Task: estimate the DFT (PBEsol) result for Y2FeCoGe4 [P1].
Answer: theoretical band-gap energy 0.00 eV

Q: What does hybrid DFT (HSE06) give for SnGe2O6 [P-31m]?
A: The theoretical band-gap energy is 3.42 eV.

Task: estimate the rev-vdW-DF2 result for V2GaC MAX phase ((0001) in-plane biaxial strain of -1%).
Answer: theoretical band-gap energy 0.00 eV

Task: estimate the hybrid DFT (HSE06) result for Ni3PtAg5 [Imm2] (FM).
Answer: theoretical band-gap energy 0.00 eV

Task: estimate the HSE06+D3(BJ) result for C14H16Cl2N2O6 [P-1] (under 8 GPa).
Answer: theoretical band-gap energy 2.30 eV

Q: What does SOGGA give for BeHg4Se5 [I-4] ((100) in-plane biaxial strain of +0.8%)?
A: The theoretical band-gap energy is 0.00 eV.

Task: estimate the hybrid DFT (HSE06) result for SrAu2GeS4 [I222].
Answer: theoretical band-gap energy 1.45 eV

Q: What does hybrid DFT (HSE06) give for cubic LaCuO3 (under 4 GPa)?
A: The theoretical band-gap energy is 0.00 eV.

Task: estimate the BEEF-vdW result for GeSn8C [R3m] (under 1.5 GPa).
Answer: theoretical band-gap energy 0.00 eV

Task: estimate the hybrid DFT (HSE06) result for HfSn2TiS8 [C2/m].
Answer: theoretical band-gap energy 1.01 eV

Task: estimate the WC result for CsLuS2 [R-3m].
Answer: theoretical band-gap energy 1.85 eV

Task: estimate the DFT (r2SCAN) result for Nb2PtCo3 [R-3m] (under uniaxial strain of -1% in the [1-100] direction).
Answer: theoretical band-gap energy 0.00 eV

Q: What does hybrid DFT (HSE06) give for Sc2HfZr3Al6 [P1]?
A: The theoretical band-gap energy is 0.00 eV.

Task: estimate the HISS result for Sr3Nb2TiO9 [P-3m1].
Answer: theoretical band-gap energy 0.00 eV

Task: estimate the HSE12s result for alpha-WC.
Answer: theoretical band-gap energy 0.00 eV
When it is measured, the band gap is 0 eV (a metal, no gap).

Task: estimate the WC result for BaPd2Sb2 [I4/mmm].
Answer: theoretical band-gap energy 0.00 eV